According to r²SCAN+D3(BJ)+SOC, a neutral Cu vacancy (next to 12 Cu) in AgCu9 (P4/m) (30-atom cell) has a density of states within about 0.4 eV of the Fermi level of 0.282 states/eV per atom.

At the BEEF-vdW level, PtS (Fm-3m) shows a bulk modulus of 135 GPa.

At the r²SCAN level, neutral Nb on the W site (Nb_W) in tetragonal Mo6WNb (P4/mmm, #123) (32-atom cell) shows a density of states within about 0.4 eV of the Fermi level of 0.464 states/eV per atom.

According to SevenNet-0+D3(BJ) (machine-learned potential), Ti3Ni3PtBi4 (Cm) has a transverse speed of sound in a polycrystal of 1.613 km/s and an elastic Debye temperature of 199.9 K.

According to PBEsol, Zr substituting for Hf in HfIrRhSn (I-4m2) (1 in 8) (remark: doubtful) has a density of states within about 0.4 eV of the Fermi level of 0.437 states/eV per atom.

According to PET-OMat-S (machine-learned potential), thortveitite-type Co2As2O7 (remark: without LO-TO splitting) has a top optical phonon of 934 cm-1.

At the PET-OMAD-S (machine-learned potential) level, tetragonal MoW2Nb3 (P4mm, #99) shows a lowest optical phonon at the zone centre (negative if imaginary) of 80.40 cm⁻¹.

At the HISS level, the (001) surface of Y3Pt (Pnma) (16.1 Å film) shows a calculated band gap of 0.0 eV.

At the PBEsol level, P substituting for Sb (site 2 of 2) in Al5As2Sb3 (Cm) (1 in 9) shows a calculated widest gap near the Fermi level of 0.859 eV and a calculated gap between filled and empty levels of 0.859 eV.

At the LDA level, the (100) surface of Pb5Se2Te3 (Immm) (4.4 Å film) (remark: doubtful: it includes the strain energy of another functional's geometry) shows a surface energy of 0.3 J/m2.

According to TASK, monoclinic TlMoOI4 (C2, #5) (remark: not the ground state; doubtful) has a mean electron mass of 2.58 m_e.

According to r²SCAN, P substituting for C (site 4 of 5) in Nb4W2C5 (C2) (1 in 15) has a density of states within about 0.4 eV of the Fermi level of 0.419 states/eV per atom.

At the HSE06 level, a Nb substitutional on Sc (Nb_Sc) (3-fold site) in hexagonal Sc3C2Sb (P63/mmc, #194) (1 in 18) (remark: doubtful: the cells may differ in a second way, such as a distortion that only some of them made, so their differences needn't come from the stated change) shows a density of states within about 0.4 eV of the Fermi level of 0.253 states/eV per atom.

According to PBEsol, the (110) surface of Y4ZnAl3 (P4/mmm) (7.5 Å film) (remark: doubtful) has a density of states within about 0.2 eV of the Fermi level of 1.017 states/eV per atom.

At the MACE-MPA-0 (machine-learned potential) level, FePt4 (R-3m) shows a volume of 15 Å³/atom.

According to r²SCAN, monoclinic RhLi2K2O4 (C2/m, #12) has a largest spin moment on one atom of 0.563 μB.

According to SOGGA11, a Cu substitutional on Mn (Cu_Mn) in tetragonal Rh2MnS4 (I41/amd, #141) (1 in 4) has a net spin moment of the cell of 4 μB and a largest spin moment on one atom of 3.894 μB.

At the LDA level, tetragonal Pd3Mo2 (I4/mmm, #139) shows a density of states within about 0.2 eV of the Fermi level of 0.902 states/eV per atom.

According to r²SCAN+SOC, a neutral Al vacancy in YAu2Al3 (P6/mmm) (54-atom cell, from the pure elements) (remark: doubtful) has a defect formation energy of 0.9 eV.

According to r²SCAN, a (101) slab of tetragonal Au4Pd2Ca (I4/mmm, #139) (8.4 Å film) has a calculated band gap of 0.0 eV.

At the LDA level, a neutral Si interstitial in Y2Ir4GeSi3 (P-4m2) (30-atom cell) shows a density of states within about 0.4 eV of the Fermi level of 0.406 states/eV per atom.

At the r²SCAN+SOC level, Nb2Mo3Si10 (Fmmm) shows a density of states within about 0.4 eV of the Fermi level of 0.228 states/eV per atom.

According to HSE06, a (100) slab of orthorhombic Li3ClI2 (Imm2, #44) (8.6 Å film) has a calculated smallest direct gap of 5.514 eV.

At the MS0 level, the (110) surface of Ta2VFe (Fm-3m) (6.5 Å film) shows a work function of 4.6 eV.